Calculated properties

## a free-standing (110) film of 8 cation layers cut from monoclinic (P21/c) ZrO2, with 1 × (O replaced by 2 Cl) on each face per 39 Å² cell
r²SCAN+rVV10 results
remark: not checked against measurements
mean cation Bader charge in cation layer 1 (counted from the surface, mean of both faces): 2.60 e
mean cation Bader charge in cation layer 2 (counted from the surface, mean of both faces): 2.66 e
mean cation Bader charge in cation layer 3 (counted from the surface, mean of both faces): 2.67 e
mean cation Bader charge in cation layer 4 (counted from the surface, mean of both faces): 2.67 e

## a free-standing (011) film of 8 cation layers cut from monoclinic (P21/c) Hf0.5Zr0.5O2, Hf and Zr in alternate planes, with 1 H2O taken up on each face per 38 Å² cell
r²SCAN+rVV10 results
remark: not checked against measurements
mean cation Bader charge in cation layer 1 (counted from the surface, mean of both faces): 2.65 e
mean cation Bader charge in cation layer 2 (counted from the surface, mean of both faces): 2.66 e
mean cation Bader charge in cation layer 3 (counted from the surface, mean of both faces): 2.66 e
mean cation Bader charge in cation layer 4 (counted from the surface, mean of both faces): 2.66 e

## vacuum-separated HfO$_2$ (100) slab containing 6 cation planes and constructed from the antipolar orthorhombic structure (space group Pbca), orientation given for a 10.0 × 5.2 × 5.0 Å bulk cell, 1×2 slab cell, adsorbate-free
r²SCAN+rVV10 results
remark: not checked against measurements
mean cation Bader charge in cation layer 1 (counted from the surface, mean of both faces): 2.56 e
mean cation Bader charge in cation layer 2 (counted from the surface, mean of both faces): 2.65 e
mean cation Bader charge in cation layer 3 (counted from the surface, mean of both faces): 2.66 e

## unsupported ultrathin film of rutile-phase SnO$_2$ (P42/mnm) consisting of 8 cation planes parallel to (110), before adsorption
r²SCAN+rVV10 results
remark: not checked against measurements
mean cation Bader charge in cation layer 1 (counted from the surface, mean of both faces): 2.52 e
mean cation Bader charge in cation layer 2 (counted from the surface, mean of both faces): 2.60 e
mean cation Bader charge in cation layer 3 (counted from the surface, mean of both faces): 2.60 e
mean cation Bader charge in cation layer 4 (counted from the surface, mean of both faces): 2.61 e

## unsupported (110) thin film of I41/amd anatase TiO$_2$ with a thickness of 10 metal-atom layers, before adsorption
r²SCAN+rVV10 results
remark: not checked against measurements
mean cation Bader charge in cation layer 1 (counted from the surface, mean of both faces): 2.21 e
mean cation Bader charge in cation layer 2 (counted from the surface, mean of both faces): 2.28 e
mean cation Bader charge in cation layer 3 (counted from the surface, mean of both faces): 2.35 e
mean cation Bader charge in cation layer 4 (counted from the surface, mean of both faces): 2.35 e
mean cation Bader charge in cation layer 5 (counted from the surface, mean of both faces): 2.35 e